First-principles data

r2SCAN+rVV10 predicts that P63/mmc Ti2AlN(0001) on Cmc21 BaZnF4(110) (remark: this method failed a lab check: work of separation) has a work of separation of 2.23 J/m².
r2SCAN+rVV10 gives cubic TiC(100)/cubic Sc2O3(100) a shortest distance across of 1.40 Å and an interface dipole of 1.10 eV.
r2SCAN predicts that a crystalline HfMoC2/a-HfO2 stack, interfacial oxygen 7 nm⁻² (remark: a learned potential made the glass; this method failed its lab check) has an effective work function of 4.035 eV.
a dielectric-dependent hybrid + SOC gives SrxPb1−xSnO3 (x = 0.5)/BaTiO3, pseudomorphic on BaTiO3(001) a hole barrier from the first layer into the second of 0.283 eV, a theoretical first layer's gap of 3.368 eV and a theoretical second layer's gap of 3.187 eV.
r2SCAN with hybrid band edges gives amorphous Mg0.8Nd0.2O1.1 on GaN (remark: a learned potential made the glass; 4f levels left out) a hole barrier of 1.503 eV.
r2SCAN gives a film of YAs on AlGaAs2(110) an interface energy of 0.59 J/m².
r2SCAN+rVV10 predicts that Cu(111) on NiGe(210) (MnP structure) has a work of separation of 2.53 J/m², a work of adhesion (at most twice the metal's surface energy) of 2.53 J/m², a contact angle of 69 degrees and a spacing of 1.63 Å.
r2SCAN+rVV10 gives a film of Pb(001) on B-type pentoxide-structured Ta2O5(100) a spacing of 2.70 Å.
r2SCAN with HSE06 band edges predicts that a film of ZrRu2 on 6H-SiC(0001) (remark: this method failed its lab check) has an electron barrier of 0.80 eV and a hole barrier of 2.11 eV.
r2SCAN predicts that a film of a-Si0.8Ti0.2O2 on 4H-SiC (remark: a learned potential made the glass) has an insulator density of 2.360 g/cm³ and an insulator's optical permittivity of 2.444.
a dielectric-dependent hybrid + SOC gives KTaO3/SrSnxTi1−xO3 (x = 0.75), pseudomorphic on KTaO3(001) (remark: this method failed a lab check: barrier for electrons) an electron barrier from the first layer into the second of 1.306 eV.
r2SCAN+rVV10 gives cubic HfRu(110)/β-Mo2N(101) a shortest distance across of 2.32 Å and a contact potential of 0.91 eV.